Computed values

ionization equilibrium [Mg(C2HO4)(H2O)4]⁺ ⇌ H⁺ + [Mg(C2O4)(H2O)4] in aqueous media, ligand, in any protonation state: oxalate / PBE0-D3(BJ)/SMD//B3LYP-D4 with 12 explicit outer waters (remark: the same calculation in ωB97M-V/SMD missed its lab check; the method's mean absolute error on like measurements is 2.2 log units) / pKa at 25 °C: -1.1